Computed values

Nb<sub>5</sub>GaB<sub>2</sub> [I4/mcm] / DFT (r2SCAN) / calculated density 7.95 g cm⁻³ / formation energy with respect to competing phases 18 meV/atom / atomisation energy per atom 6.49 eV/atom / D(E<sub>F</sub>) 0.48 per eV per atom
Fe4NdSb12 skutterudite / DFT (r2SCAN) / calculated density 7.86 g cm⁻³ / formation energy with respect to competing phases 63 meV/atom / D(E<sub>F</sub>) 0.21 per eV per atom
LaSc<sub>2</sub>O<sub>4</sub> [Cmcm] / DFT (r2SCAN) / calculated density 5.46 g cm⁻³ / formation energy with respect to competing phases 71 meV/atom / atomisation energy per atom 6.92 eV/atom / D(E<sub>F</sub>) 0.20 per eV per atom
CdZnTe2 [I-42d] / DFT (r2SCAN) / calculated density 5.64 g cm⁻³ / formation energy with respect to competing phases 4 meV/atom / atomisation energy per atom 2.33 eV/atom
Ti<sub>2</sub>GeO<sub>6</sub> [Ibam] / DFT (r2SCAN) / calculated density 2.83 g cm⁻³ / formation energy with respect to competing phases 119 meV/atom / atomisation energy per atom 6.07 eV/atom
Li<sub>3</sub>SbO<sub>4</sub> [P2/c] / r²SCAN+rVV10 / calculated density 4.61 g cm⁻³ / formation energy with respect to competing phases -47 meV/atom / atomisation energy per atom 4.45 eV/atom
AgSbTe [C2/m] / DFT (r2SCAN) / calculated density 6.69 g cm⁻³ / formation energy with respect to competing phases 46 meV/atom / atomisation energy per atom 2.60 eV/atom / D(E<sub>F</sub>) 0.20 per eV per atom
V<sub>4</sub>W<sub>3</sub>Al [Pmmm] / DFT (r2SCAN) / calculated density 11.30 g cm⁻³ / formation energy with respect to competing phases 51 meV/atom / atomisation energy per atom 5.90 eV/atom / D(E<sub>F</sub>) 0.62 per eV per atom